Q: What does HSE06 on r2SCAN+rVV10 geometries give for polar orthorhombic (Pca21) ZrO2 with Mg on 3.12% of the cation sites and compensating vacancies on 1.56% of the O sites (uniform cation-plane-crossing switching path through Pbcm (oxygen crosses), (111) film, ε_biax = 0%, one quasirandom Zr31MgO63 cell) (remark: not checked against measurements)?
A: The switching barrier Eb is 156.7 meV per formula unit.

Task: estimate the DFT (PBEsol) result for Pca2₁ ZrO2 with In on 12.5% and Nb on 12.5% of the cation sites (stress-free, single Zr24In4Nb4O64 special quasirandom structure, collective polarization reversal through the Pbcm intermediate with oxygen crossing the cation planes) (remark: not checked against measurements).
Answer: switching barrier Eb 121.9 meV per formula unit, energy of the polarization-reversed state with respect to the starting state, for a fixed dopant arrangement 2.6 meV per formula unit and Ps along c (ΔP/2) 67.4 μC/cm²

Task: estimate the DFT (r2SCAN) result for wurtzite-type AlN with calcium substituted on 8.33% and silicon on 8.33% of the cation sites ((0001) film with εxx = εyy = -1% in the film plane, one Al40Ca4Si4N48 SQS supercell, all dipoles reversed together via the layered hexagonal structure) (remark: not checked against measurements).
Answer: switching barrier Eb 549.8 meV per formula unit, energy of the polarization-reversed state with respect to the starting state, for a fixed dopant arrangement 1.6 meV per formula unit and Ps along c (ΔP/2) 137.1 μC/cm²

Task: estimate the r2SCAN+rVV10 result for Ga-doped wurtzite Al0.75Sc0.25N with Ga on 25% of cation sites (cell relaxed to zero stress, single Al24Sc12Ga12N48 SQS, lowest-energy polarization inversion path found with no imposed uniformity, 48 f.u.) (remark: not checked against measurements).
Answer: switching barrier Eb 83.0 meV per formula unit

Task: estimate the DFT-LDA result for Gd-doped wurtzite GaN with Gd on 8.33% of cation sites ((0001) film under -1% biaxial strain, one quasirandom Ga44Gd4N48 supercell, lowest of the unconstrained polarization-reversal paths found, 48 f.u. reversed) (remark: not checked against measurements).
Answer: switching barrier Eb 103.3 meV per formula unit

Task: estimate the DFT (PBEsol) result for polar orthorhombic (Pca21) ZrO2 with Mn on 6.25% of the cation sites and compensating vacancies on 3.12% of the O sites (cell relaxed to zero stress, single Zr30Mn2O62 SQS, lowest-energy polarization inversion path found with no imposed uniformity, 32 f.u.) (remark: not checked against measurements; its saddle is one of uniform reversal).
Answer: switching barrier Eb 23.4 meV per formula unit

Q: What does HSE06 on r2SCAN+rVV10 geometries give for B-doped wurtzite Al0.75Sc0.25N with B on 8.33% of cation sites ((0001) film under -1% biaxial strain, one quasirandom Al32Sc12B4N48 supercell, lowest of the unconstrained polarization-reversal paths found, 48 f.u. reversed) (remark: not checked against measurements)?
A: The switching barrier Eb is 58.2 meV per formula unit.

Task: estimate the DFT-LDA result for polar orthorhombic (Pca21) HfO2 ((001) film at 0% biaxial strain, lowest unconstrained path found for polarization reversal in 32 formula units) (remark: not checked against measurements).
Answer: switching barrier Eb 37.0 meV per formula unit

Task: estimate the DFT-LDA result for polar orthorhombic (Pca21) ZrO2 with Sr on 3.12% of the cation sites and compensating vacancies on 1.56% of the O sites ((111) film under +2% biaxial strain, one quasirandom Zr31SrO63 supercell, lowest of the unconstrained polarization-reversal paths found, 32 f.u. reversed) (remark: not checked against measurements).
Answer: switching barrier Eb 23.8 meV per formula unit

Q: What does DFT (PBEsol) give for Pca21-phase ZrO2 in which Ce fills adjacent cation planes normal to b in turn, on 6.25% of the cation sites (stress-free Zr30Ce2O64 supercell, lowest-barrier unconstrained polarization reversal pathway found in 32 f.u.) (remark: not checked against measurements; its saddle is one of uniform reversal)?
A: The switching barrier Eb is 29.5 meV per formula unit.

Task: estimate the DFT-LDA result for polar o-ZrO2 with 6.25% of the cations replaced by Ti (Zr30Ti2O64 SQS (one configuration), (001) film strained biaxially by -3%, collective polarization reversal, o-t-o path) (remark: not checked against measurements).
Answer: switching barrier Eb 44.0 meV per formula unit, energy of the polarization-reversed state with respect to the starting state, for a fixed dopant arrangement 2.6 meV per formula unit and Ps along c (ΔP/2) 66.4 μC/cm²

Task: estimate the DFT (r2SCAN) result for polar orthorhombic (Pca21) ZrO2 with Co on 6.25% of the cation sites and compensating vacancies on 3.12% of the O sites (stress-free, single Zr30Co2O62 special quasirandom structure, collective polarization reversal through the Pbcm intermediate with oxygen crossing the cation planes) (remark: not checked against measurements).
Answer: switching barrier Eb 128.0 meV per formula unit, energy of the polarization-reversed state with respect to the starting state, for a fixed dopant arrangement 0.1 meV per formula unit and Ps along c (ΔP/2) 66.2 μC/cm²

Q: What does DFT-LDA give for cation–anion codoped Pca2₁ Hf0.5Zr0.5O2 (Y on 6.25% of cation sites, F on 3.12% of anion sites) (cell relaxed to zero stress, single Hf15Zr15Y2O62F2 SQS, all units switched together via the tetragonal structure) (remark: not checked against measurements)?
A: The switching barrier Eb is 55.5 meV per formula unit, the energy of the polarization-reversed state with respect to the starting state, for a fixed dopant arrangement is 11.9 meV per formula unit and the Ps along c (ΔP/2) is 52.7 μC/cm².

Q: What does DFT (PBEsol) give for Mg-doped wurtzite ZnO with Mg on 50% of cation sites ((0001) film with εxx = εyy = 0% in the film plane, one Zn24Mg24O48 SQS supercell, all dipoles reversed together via the layered hexagonal structure) (remark: not checked against measurements)?
A: The switching barrier Eb is 170.8 meV per formula unit and the energy of the polarization-reversed state with respect to the starting state, for a fixed dopant arrangement is 0.0 meV per formula unit.

Q: What does DFT-LDA give for polar orthorhombic (Pca21) HfO2 with Mg on 3.12% of the cation sites and compensating vacancies on 1.56% of the O sites ((111) film at +2% biaxial strain, one quasi-random Hf31MgO63 cell, uniform polarization reversal with oxygen crossing the cation planes, through Pbcm) (remark: not checked against measurements)?
A: The switching barrier Eb is 166.9 meV per formula unit, the energy of the polarization-reversed state with respect to the starting state, for a fixed dopant arrangement is -1.4 meV per formula unit and the Ps along c (ΔP/2) is 69.3 μC/cm².

Task: estimate the DFT-LDA result for wurtzite-type GaN with calcium substituted on 8.33% and zirconium on 8.33% of the cation sites (zero stress, single Ga40Ca4Zr4N48 SQS, homogeneous polarization switching via the nonpolar h-BN-like phase) (remark: not checked against measurements).
Answer: switching barrier Eb 324.8 meV per formula unit, energy of the polarization-reversed state with respect to the starting state, for a fixed dopant arrangement 12.9 meV per formula unit and Ps along c (ΔP/2) 125.1 μC/cm²

Task: estimate the DFT-LDA result for Pca2_1 Hf0.5Zr0.5O2:Sn with 6.25% Sn on the cation sublattice and 1.56% uncompensated O vacancies on the O sublattice (stress-free, single Hf15Zr15Sn2O63 special quasirandom structure, collective polarization reversal through the Pbcm intermediate with oxygen crossing the cation planes) (remark: not checked against measurements).
Answer: switching barrier Eb 138.3 meV per formula unit, energy of the polarization-reversed state with respect to the starting state, for a fixed dopant arrangement 1.5 meV per formula unit and Ps along c (ΔP/2) 66.8 μC/cm²

Task: estimate the r2SCAN+rVV10 result for wurtzite Al0.75Sc0.25N with Y on 8.33% of the cation sites ((0001) film at +2% biaxial strain, one quasi-random Al32Sc12Y4N48 cell, lowest unconstrained path found for polarization reversal in 48 formula units) (remark: not checked against measurements).
Answer: switching barrier Eb 53.5 meV per formula unit

Q: What does HSE06 on r2SCAN+rVV10 geometries give for Y-doped wurtzite Al0.75Sc0.25N with Y on 16.7% of cation sites ((0001) film with εxx = εyy = +3% in the film plane, one Al28Sc12Y8N48 SQS supercell, all dipoles reversed together via the layered hexagonal structure) (remark: not checked against measurements)?
A: The switching barrier Eb is 97.3 meV per formula unit.

Q: What does r2SCAN+rVV10 give for polar orthorhombic (Pca21) Hf0.5Zr0.5O2 with Ce on 6.25% of the cation sites ((001) film at -2% biaxial strain, one quasi-random Hf15Zr15Ce2O64 cell, uniform polarization reversal with oxygen crossing the cation planes, through Pbcm) (remark: not checked against measurements)?
A: The switching barrier Eb is 125.9 meV per formula unit, the energy of the polarization-reversed state with respect to the starting state, for a fixed dopant arrangement is -0.3 meV per formula unit and the Ps along c (ΔP/2) is 67.5 μC/cm².

Q: What does DFT-LDA give for Pca2₁ Hf0.5Zr0.5O2 with In on 3.12% and Ta on 3.12% of the cation sites (cell relaxed to zero stress, single Hf15Zr15InTaO64 SQS, all units switched together via the tetragonal structure) (remark: not checked against measurements)?
A: The switching barrier Eb is 56.1 meV per formula unit, the energy of the polarization-reversed state with respect to the starting state, for a fixed dopant arrangement is -0.2 meV per formula unit and the Ps along c (ΔP/2) is 56.5 μC/cm².

Task: estimate the DFT (r2SCAN) result for polar orthorhombic (Pca21) HfO2 with Al on 18.8% of the cation sites and compensating vacancies on 4.69% of the O sites (cell relaxed to zero stress, single Hf26Al6O61 SQS, lowest-energy polarization inversion path found with no imposed uniformity, 32 f.u.) (remark: not checked against measurements; the polar phase is strongly distorted).
Answer: switching barrier Eb 3.4 meV per formula unit

Q: What does HSE06 on r2SCAN+rVV10 geometries give for cation–anion codoped Pca2₁ ZrO2 (Sc on 3.12% of cation sites, F on 1.56% of anion sites) (stress-free, single Zr31ScO63F special quasirandom structure, collective polarization reversal through the Pbcm intermediate with oxygen crossing the cation planes) (remark: not checked against measurements)?
A: The switching barrier Eb is 159.0 meV per formula unit.

Task: estimate the r2SCAN+rVV10 result for Y-doped wurtzite AlN with Y on 16.7% of cation sites ((0001) film under -2% biaxial strain, one quasirandom Al40Y8N48 supercell, lowest of the unconstrained polarization-reversal paths found, 48 f.u. reversed) (remark: not checked against measurements).
Answer: switching barrier Eb 64.7 meV per formula unit

Task: estimate the r2SCAN+rVV10 result for Pca2₁ Hf0.5Zr0.5O2 with Lu on 12.5% and Ta on 12.5% of the cation sites (zero stress, single Hf12Zr12Lu4Ta4O64 SQS cell, homogeneous polarization switching with polar and spacer layers interchanged) (remark: not checked against measurements; another path to the same state is lower).
Answer: switching barrier Eb 76.2 meV per formula unit

Q: What does DFT (PBEsol) give for wurtzite GaN with Yb on 33.3% of the cation sites (stress-free, one quasi-random Ga32Yb16N48 cell, lowest unconstrained path found for polarization reversal in 48 formula units) (remark: not checked against measurements)?
A: The switching barrier Eb is 62.6 meV per formula unit.

Task: estimate the r2SCAN+rVV10 result for polar orthorhombic (Pca21) ZrO2 with Gd on 6.25% of the cation sites and compensating vacancies on 1.56% of the O sites (stress-free, single Zr30Gd2O63 special quasirandom structure, collective polarization reversal through the Pbcm intermediate with oxygen crossing the cation planes) (remark: not checked against measurements).
Answer: switching barrier Eb 143.7 meV per formula unit, energy of the polarization-reversed state with respect to the starting state, for a fixed dopant arrangement 16.5 meV per formula unit and Ps along c (ΔP/2) 67.6 μC/cm²

Task: estimate the r2SCAN+rVV10 result for charge-compensated Gd/Si co-doped polar orthorhombic Hf0.5Zr0.5O2 (Pca2_1) with Gd on 6.25% and Si on 3.12% of cation sites and vacancies on 1.56% of O sites (cell relaxed to zero stress, single Zr15Hf14Gd2SiO63 SQS, all units switched together via the tetragonal structure) (remark: not checked against measurements).
Answer: switching barrier Eb 45.8 meV per formula unit, energy of the polarization-reversed state with respect to the starting state, for a fixed dopant arrangement 34.9 meV per formula unit and Ps along c (ΔP/2) 43.3 μC/cm²

Q: What does DFT (r2SCAN) give for polar orthorhombic (Pca21) Hf0.5Zr0.5O2 with La on 6.25% of the cation sites and compensating vacancies on 1.56% of the O sites (uniform cation-plane-crossing switching path through Pbcm (oxygen crosses), (111) film, ε_biax = 0%, one quasirandom Hf15Zr15La2O63 cell) (remark: not checked against measurements)?
A: The switching barrier Eb is 147.7 meV per formula unit, the energy of the polarization-reversed state with respect to the starting state, for a fixed dopant arrangement is 6.0 meV per formula unit and the Ps along c (ΔP/2) is 66.7 μC/cm².

Q: What does DFT (r2SCAN) give for Sc-doped wurtzite AlN with Sc on 25% of cation sites ((0001) film with εxx = εyy = -1% in the film plane, one Al36Sc12N48 SQS supercell, all dipoles reversed together via the layered hexagonal structure) (remark: not checked against measurements)?
A: The switching barrier Eb is 364.6 meV per formula unit and the energy of the polarization-reversed state with respect to the starting state, for a fixed dopant arrangement is 4.1 meV per formula unit.

Q: What does DFT (PBEsol) give for La-doped wurtzite GaN with La on 16.7% of cation sites ((0001) film under +3% biaxial strain, one quasirandom Ga40La8N48 supercell, lowest of the unconstrained polarization-reversal paths found, 48 f.u. reversed) (remark: not checked against measurements)?
A: The switching barrier Eb is 56.3 meV per formula unit.

Q: What does DFT (PBEsol) give for polar orthorhombic (Pca21) Hf0.5Zr0.5O2 with Gd on 6.25% of the cation sites and compensating vacancies on 1.56% of the O sites (Hf15Zr15Gd2O63 SQS (one configuration), (001) film strained biaxially by -1%, collective polarization reversal, o-t-o path) (remark: not checked against measurements)?
A: The switching barrier Eb is 43.9 meV per formula unit, the energy of the polarization-reversed state with respect to the starting state, for a fixed dopant arrangement is 20.5 meV per formula unit and the Ps along c (ΔP/2) is 51.7 μC/cm².